[LAK on r2SCAN geometries] amorphous In-Ga-Zn-O (In:Ga:Zn = 3:1:2), Zn atom (bonded to 4 O; 4.00 Å from the defect) at an O vacancy holding one H (charge +1; as H on metal; the missing O was bonded to 1 In, 1 Ga and 2 Zn; nearest metals Zn at 2.0 Å, Zn at 2.0 Å, In at 2.5 Å, Ga at 2.9 Å and Ga at 3.2 Å) (remark: such values missed their lab check; a learned potential made the glass): quadrupole coupling C_Q of ⁶⁷Zn = 30.5 MHz
[r2SCAN+rVV10] rearranged form of bare monoclinic HfO2(001), after replacing 2.8 O per nm² by 2 Br each, reaction O(surface) + 2 HBr(g) → 2 Br(surface) + H2O(g), 1.05 nm² cell (remark: not checked against measurements; a rebuilt layer, which a real surface needn't reach): mean reaction energy (from zero up to this coverage) = -1.96 eV, mean reaction energy (from 0.9 per nm² up to this coverage) = -1.39 eV
[HSE06 on r2SCAN geometries] low-density a-InGaZnO4 model with ρ = 5.53 g·cm⁻³, O atom (bonded to 1 In, 1 Ga and 2 Zn; 2.86 Å from the defect) at interstitial H (charge +1; as a hydroxyl; nearest metals Zn at 2.4 Å, Ga at 2.5 Å, Ga at 2.5 Å, In at 2.6 Å and In at 3.0 Å) (remark: such values missed their lab check; a learned potential made the glass): quadrupole coupling C_Q of ¹⁷O = -3.46 MHz
[r2SCAN-D4//PBE0-D3(BJ)] gas-phase reaction RuCpH(CO)2 → RuCp(CO)2 + H (remark: not checked against measurements): bond dissociation enthalpy at 298 K = 308.9 kJ/mol
[optB86b-vdW on r2SCAN geometries] niobium nitride (P-6m2, #187), interstitial Si (remark: not checked against measurements): solution energy (against bulk Si) = 8.20 eV
[r2SCAN] a Si dangling bond (backed by three C) near the interface of SiO2 on the polar faces of 4H-SiC (model 3), 0.6 Å into the 4H-SiC from interface 1, the Si face, (0001), of 4H-SiC against SiO2, total charge +1, reaction: Si-H + H in a bond of the channel → bare Si + H2 (remark: one path at one site in one model; the same calculation in HSE06 missed its lab check): energy of the initial state relative to the neutral dangling bond alone, H2 in the gas and a hole at the valence edge of 4H-SiC = -1.30 eV, energy of the transition state relative to the neutral dangling bond alone, H2 in the gas and a hole at the valence edge of 4H-SiC = -0.16 eV, energy of the final state relative to the neutral dangling bond alone, H2 in the gas and a hole at the valence edge of 4H-SiC = -1.21 eV
[r2SCAN+rVV10//rev-vdW-DF2] reaction Ir(MeCp)(chd)* → Ir(cyclo[C(CH2)CHCHCHCH])(chd)* + H* on Ir(211), chd: 1,3-cyclohexadiene (remark: the same calculation in rev-vdW-DF2 missed its lab check): activation barrier from the adsorbed reactant = 1.45 eV, energy of the transition state relative to the gas-phase reactant = -4.14 eV
[HISS] O DB (two Al backbonds) + H near the a-Al2O3/ML-WSe2 interface, distance from interface 1 into the amorphous Al2O3: 1.5 Å (remark: one site in one model; shallow levels aren't counted; a lower structure may be missing): stable charge across the gap of monolayer WSe2 = 0.00 e
[HSE06] diamond cubic silicon (Fd-3m, #227), Si self-interstitial, charge -1, spin 1/2, about C2v symmetry, nucleus: Si with 4 Si at 2.36 Å, 5.37 Å from the atom with the most spin, mean of 4 alike (remark: probably depends on the cell's size; sensitive to the k-mesh; the isotropic part lacks core polarization): principal ²⁹Si hyperfine value (smallest in size) = -6.52 MHz, principal ²⁹Si hyperfine value (middle in size) = -6.74 MHz, principal ²⁹Si hyperfine value (largest in size) = -7.22 MHz
[r2SCAN-D4/SMD//B3LYP-D4] the aqueous cleavage of the Si-O bond of SiF3-OGe(OH)3 (a cluster model of SiGe's oxide) by OH⁻, 3 further explicit waters, etchant at 1 mol/L, associative path (remark: this method missed its lab check): Gibbs energy barrier at 25 °C (largest rise from the reactants or any minimum reached first) = 65.8 kJ/mol, log10 of the Eyring rate per bond in s⁻¹ (25 °C, 1 mol/L of etchant) = 1.3
[PBE0-D3(BJ)//ωB97X-D3(BJ)] reaction AsClBr2(g) + e⁻ → AsBr2(g) + Cl⁻(g) (remark: not checked against measurements): thermochemical threshold energy at 0 K = -0.42 eV
[rev-vdW-DF2] SiFCH3 adsorbed on Ni-terminated δ-Ni2Si(100) (axes b < a < c): net Bader charge on the adsorbate = 0.22 e, work function change on adsorption (one adsorbate per 1.05 nm²) = -0.18 eV, highest harmonic wavenumber of the adsorbate = 3054 cm-1
[CCSD(T)//ωB97X-D3(BJ)] polar dissociation of an isolated NbF2Cl molecule to NbFCl⁺ and F⁻ by electron impact (remark: not checked against measurements): thermochemical threshold energy at 0 K = 10.69 eV
[B2GP-PLYP-D3(BJ)//ωB97X-D3(BJ)] process CF3(g) + e⁻ → CF2(g) + F⁺(g) + 2e⁻ (remark: not checked against measurements): thermochemical threshold energy at 0 K = 21.04 eV
[ωB97M-V//ωB97X-D3(BJ)] the gas-phase dissociation TiCpCl3 → TiCl3 + Cp (remark: not checked against measurements): bond dissociation energy at 0 K = 2.95 eV
[HSE06] an O vacancy with added H near the interface of amorphous HfO2 on amorphous InGaZnO4, 1.0 Å into the amorphous InGaZnO4 from interface 1 (remark: one site in one model): net spin moment (charge state -1) = 0.00 μB, length of the H atom's shortest bond, to Zn (charge state -1) = 1.784 Å, intrinsic atomic orbital (IAO) charge of the H atom (charge state -1) = -0.31 e
[transition-state theory on optB88-vdW//r2SCAN+rVV10] amorphous TiO2 with 4.1 OH per nm², Hf(NO3)4 adsorbed, 1.46 nm² cell (remark: not checked against measurements; one patch of a glass that a learned potential made): Arrhenius activation energy of molecular desorption (250 °C) = 1.59 eV, log10 of the rate constant of molecular desorption in s⁻¹ (150 °C) = 1.0, log10 of the rate constant of molecular desorption in s⁻¹ (250 °C) = 4.7, log10 of the rate constant of molecular desorption in s⁻¹ (350 °C) = 7.1, log10 of the rate constant of molecular desorption in s⁻¹ (450 °C) = 8.9
[HSE06] N_Te point defect in suspended monolayer 2H-WTe2 (remark: such values missed their lab check): transition level above valence band (+1/0) = -0.15 eV, transition level below conduction band (+1/0) = 1.67 eV, transition level relative to the vacuum level (+1/0) = -5.14 eV, transition level above valence band (0/-1) = 0.63 eV, transition level below conduction band (0/-1) = 0.89 eV, transition level relative to the vacuum level (0/-1) = -4.36 eV
[B2GP-PLYP-D3(BJ)//ωB97X-D3(BJ)] the gas-phase dissociation AsS2 → AsS + S (remark: not checked against measurements): bond dissociation energy at 0 K = 2.59 eV
[r2SCAN] amorphous In-Ga-Zn-O (In:Ga:Zn = 4:1:1), In atom (bonded to 5 O; to 6 O without the defect; 2.35 Å from the defect) at an O vacancy holding one H (charge +1; as H on metal; the missing O was bonded to 3 In and 1 Zn; nearest metals Zn at 1.9 Å, In at 2.1 Å, In at 2.2 Å, In at 2.4 Å and In at 3.6 Å) (remark: not checked against measurements; a learned potential made the glass; without the cell's charged background, about 0.2 eV higher per unit of positive charge; with the core hole its sign may differ): initial-state In 1s binding-energy shift (relative to its element's mean in the defect-free film) = 0.56 eV, initial-state In 1s binding-energy shift (relative to the same atom without the defect) = 0.41 eV
[PBEsol] α-cristobalite SiO2(101) with 4.9 NH2 per nm², band of the rock of CH3 bonded to N (mixed with the rock of CH3 bonded to C; the higher in wavenumber of 2 such; 2 modes per cell) at the reacting site after the step N-H* + Hf(NEtMe)4 → N-Hf(NEtMe)3* + HNEtMe, 1.6 nm² cell (remark: not checked against measurements; one of several forms of this termination; the product may have lower forms): infrared intensity (per cell, field normal to the surface) = 4.1 km/mol
[RPBE//rev-vdW-DF2] SiH3SiH2 adsorbed on Rh(111) precovered with 4.0 Cl per nm², 1.01 nm² cell (remark: the same calculation in rev-vdW-DF2 missed its lab check on clean surfaces; a bond is so stretched that an adsorbate may be little more than its pieces; an adsorbed state may be short-lived): formation energy (against SiH4(g) and H2(g)) = -2.02 eV
[optB88-vdW//rev-vdW-DF2] elementary reaction TiI4* → TiI3* + I* on the Si-terminated (111) surface of C54-phase TiSi2 at a preadsorbed Ti coverage of 17.6 nm⁻², periodic surface cell of 1.36 square nanometres (remark: the same calculation in rev-vdW-DF2 missed its lab check on clean surfaces' barriers): energy of the transition state relative to the gas-phase reactant = -6.28 eV
[DD-PBE0 on r2SCAN geometries] an extra Co atom in fluorosilicate glass (SiOF) with 7% F, charge +1, mean over cells (remark: not checked against measurements; the glass is a bond-switching model): barrier to migrate 10 Å from its lowest site = 0.56 eV